The (111) surface of Rh3Sc (Pm-3m, #221) (9.0 Å thin film) was studied in HSE06 hybrid DFT (remark: doubtful: it includes the strain energy of another functional's geometry), where its E_surf equals 1.95 J/m².
The (10-10) surface of AlYMg (P63/mmc, #194) (13.1 Å thin film) was studied in HSE06 hybrid DFT (remark: doubtful: it includes the strain energy of another functional's geometry), where its E_surf equals 1.52 J/m².
The (100) surface of NbSiC2 (Pmn21) (4.8 Å film) was studied in PET-OMat-S (machine-learned potential), where its E_surf equals 1.87 J/m².
Within r2SCAN meta-GGA, the (11-20) surface of SrBaSeTe (R3m, #160) (9.3 Å thin film) is found to have an E_surf of 0.62 J/m².
The (110) surface of GaInIr2 (P4/mmm, #123) (10.5 Å thin film) was studied in r2SCAN meta-GGA, where its E_surf equals 1.64 J/m².
Within DFT (PBEsol), the (001) surface of MgSi2O5 (Cmcm, #63) (9.6 Å thin film) is found to have an E_surf of 1.02 J/m².
Within TM, the (100) surface of Ga2Sn2Bi (I4/mmm) (7.7 Å film) (remark: doubtful: it includes the strain energy of another functional's geometry) is found to have an E_surf of 0.56 J/m².
Within HISS, the (110) surface of Cu3AsTe4 (Pmn21, #31) (10.9 Å thin film) (remark: doubtful: it includes the strain energy of another functional's geometry) is found to have an E_surf of 0.41 J/m².
Within HISS, the (110) surface of Ti2Hf3N5 (I4/mmm, #139) (8.8 Å thin film) (remark: doubtful: it includes the strain energy of another functional's geometry) is found to have an E_surf of 1.60 J/m².
The (100) surface of IrAsTe (Pmn21, #31) (5.9 Å thin film) was studied in TM (remark: doubtful: it includes the strain energy of another functional's geometry), where its E_surf equals 1.55 J/m².
Within HSE06 hybrid DFT, the (001) surface of Ni4HfP2 (P42/mnm, #136) (5.3 Å thin film) (remark: doubtful: it includes the strain energy of another functional's geometry) is found to have an E_surf of 2.12 J/m².
Within r2SCAN+SOC, the (001) surface of AlGa2Sr (Pnma, #62) (11.4 Å thin film) (remark: doubtful: it includes the strain energy of another functional's geometry) is found to have an E_surf of 0.86 J/m².
The (100) surface of AlIn2As2Sb (I-4m2, #119) (6.5 Å thin film) was studied in SCAN+rVV10 (remark: doubtful: it includes the strain energy of another functional's geometry), where its E_surf equals 0.70 J/m².
The (010) surface of Al3La3Si (Imm2, #44) (8.8 Å thin film) was studied in r2SCAN meta-GGA, where its E_surf equals 1.19 J/m².
The (10-10) surface of PdNiCu2 (R-3m) (6.0 Å film) was studied in EAM (force field), where its E_surf equals 1.70 J/m².
Within MACE-MPA-0 (machine-learned potential), the (100) surface of Ni6Fe (I4/mmm, #139) (3.7 Å thin film) is found to have an E_surf of 2.39 J/m².
The (100) surface of Ca3Mg2Al7 (C2/m) (4.6 Å film) was studied in DFT-LDA (remark: doubtful: it includes the strain energy of another functional's geometry), where its E_surf equals 0.96 J/m².
The (10-10) surface of Y3Sb2S (P-3m1, #164) (14.4 Å thin film) was studied in HSE12s (remark: doubtful: it includes the strain energy of another functional's geometry), where its E_surf equals 1.37 J/m².
Within MS2, the (110) surface of Cd2OS (I-42d, #122) (3.9 Å thin film) (remark: doubtful: it includes the strain energy of another functional's geometry) is found to have an E_surf of 0.43 J/m².
Within N12, the (001) surface of InCu3Ag (P-1, #2) (6.1 Å thin film) (remark: doubtful: it includes the strain energy of another functional's geometry) is found to have an E_surf of 1.01 J/m².
Within DFT-LDA, the (0001) surface of Au2Bi3 (P63/mmc) (6.7 Å film) (remark: doubtful: it includes the strain energy of another functional's geometry) is found to have an E_surf of 0.73 J/m².
Within HSE06 hybrid DFT, the (010) surface of Ti6C5O (C2/m, #12) (13.6 Å thin film) (remark: doubtful: it includes the strain energy of another functional's geometry) is found to have an E_surf of 4.41 J/m².
Within HSE06 hybrid DFT, the (0001) surface of D024 Pt3Zr (P63/mmc, #194) (16.2 Å thin film) (remark: doubtful: it includes the strain energy of another functional's geometry) is found to have an E_surf of 2.05 J/m².
The (100) surface of W5Mo7 (C2/m) (20.0 Å film) was studied in EAM (force field), where its E_surf equals 2.40 J/m².
The (110) surface of AlFeMnMo (F-43m, #216) (4.1 Å thin film) was studied in rMS-RPBEl (remark: doubtful: it includes the strain energy of another functional's geometry), where its E_surf equals 2.42 J/m².
The (100) surface of AlGaMn4 (Cmmm, #65) (3.9 Å thin film) was studied in r2SCAN meta-GGA (remark: doubtful: the reference from which the result counts may be unsound), where its E_surf equals 0.95 J/m².
Within DFT (PBEsol), the (11-20) surface of delafossite ScAgO2 (R-3m) (8.0 Å film) is found to have an E_surf of 1.10 J/m².
Within MS-PBEl, the (001) surface of W2Cr (Cmcm) (6.5 Å film) (remark: doubtful: it includes the strain energy of another functional's geometry) is found to have an E_surf of 3.51 J/m².
The (101) surface of Ca4SnP (P4/mmm) (4.1 Å film) was studied in PET-OMat-S (machine-learned potential), where its E_surf equals 0.42 J/m².
Within HSE06 hybrid DFT, the (111) surface of Zn2Pd6B (Fm-3m, #225) (4.6 Å thin film) (remark: doubtful: it includes the strain energy of another functional's geometry) is found to have an E_surf of 1.32 J/m².
The (001) surface of Co2IrCr (Cmcm, #63) (6.0 Å thin film) was studied in PET-OMat-S (machine-learned potential), where its E_surf equals 2.47 J/m².
Within TM, the (11-20) surface of Ge2HfTiO6 (R3m, #160) (11.2 Å thin film) (remark: doubtful: it includes the strain energy of another functional's geometry) is found to have an E_surf of 1.02 J/m².